SiBr3N(CH3)2 on Si-terminated hexagonal MoSi2(10-11) by detailed balance with unit sticking on optB88-vdW//rev-vdW-DF2 (remark: the same calculation in rev-vdW-DF2 missed its lab check on binding energies) -> lg(k_des/s⁻¹) at T = 200 °C 9.4, lg(k_des/s⁻¹) at T = 300 °C 10.9, lg(k_des/s⁻¹) at T = 400 °C 11.8
SiF2 adsorbed on Mo(111) by detailed balance with unit sticking on r²SCAN+rVV10//rev-vdW-DF2 (remark: the same calculation in rev-vdW-DF2 missed its lab check on binding energies) -> lg(k_des/s⁻¹) at T = 200 °C -20.8, lg(k_des/s⁻¹) at T = 300 °C -14.3, lg(k_des/s⁻¹) at T = 400 °C -9.7